DFT results

When a surface Hf atom (bonded to 4 O and 2 F, and to N of the adsorbate; 1.1 Å below the adsorbate-free surface's top heavy atom) beside intact adsorbed NF3 on fluorine-terminated m-HfO2(001) with a bridging F density of 7.6 nm⁻² (surface coverage 0.95 nm⁻²) is calculated with HSE06 ΔSCF on r2SCAN+rVV10 geometries (remark: its lab check passed, but had no case like this; one of several forms of this termination; the surface is metastable, as it has a lower form; its calibration, in a metal, may not carry over; at best metastable, as a reacted form is lower; less sure for a transition metal in a compound), the core-level Hf 4f7/2 binding energy (from the vacuum level of the adsorbate-free surface, calibrated to one measured line) is 22.75 eV.